First-principles data

| Crystal | Space group | Theory | Density of states within about 0.2 eV of the Fermi level [states/eV per atom] | Mean Fermi velocity [10⁵ m/s] | Spin polarisation near the Fermi level [%] | Largest spin moment on one atom [μB] | Energy relative to the Fmmm structure [meV/atom] |
|---|---|---|---|---|---|---|---|
| Cr2Fe | #164 | DFT (r2SCAN) | 0.767 | 3.538 | 40.84 | 2.474 | 64.73 |